Simulation summary

HSE06 hybrid DFT predicts that an Al atom occupying a Mn lattice site in Heusler MnCo2Ge (25% Al) has a density of states within about 0.4 eV of the Fermi energy of 0.322 states/eV per atom, a spin polarization near E_F of -12.14 %, a M_tot per cell of 17.59 Bohr magnetons and a largest on-site spin moment of 3.646 Bohr magnetons.
r2SCAN-L gives tetragonal PdCuZnAl [P4mm, No. 99] a density of states within about 0.4 eV of the Fermi energy of 0.272 states/eV per atom.
MS1 gives Nb substituting for Mo in MoFeIr6 [P4/mmm] (1 in 4) (remark: not the ground state) a density of states within about 0.4 eV of the Fermi energy of 0.718 states/eV per atom, a spin polarization near E_F of 17.26 %, a M_tot per cell of 14.8 Bohr magnetons and a largest on-site spin moment of 3.219 Bohr magnetons.
OFR2 gives rhombohedral Sc3Hf5N8 [R-3m, No. 166] a density of states within about 0.4 eV of the Fermi energy of 0.256 states/eV per atom.
GGA-PBEsol predicts that a Zn atom occupying an Al lattice site in orthorhombic CuInAl [Ima2, No. 46] (12.5% Zn) has a density of states within about 0.4 eV of the Fermi energy of 0.357 states/eV per atom.
SCAN+rVV10 gives a neutral Ge-site vacancy (site 1 of 2) in hexagonal dinickel germanide (Ni2Ge) [P-62m, No. 189] (27-atom cell) a density of states within about 0.4 eV of the Fermi energy of 0.720 states/eV per atom.
r2SCAN+rVV10 predicts that a Fe atom occupying a Ru lattice site in cubic Ta3Ru [Fm-3m, No. 225] (1 in 8) has a density of states within about 0.4 eV of the Fermi energy of 0.647 states/eV per atom.
DFT-LDA predicts that a neutral Ba vacancy (site 1 of 2) in Ba3Nb2TiO9 [P-3m1] (30-atom cell) has a density of states within about 0.4 eV of the Fermi energy of 0.176 states/eV per atom.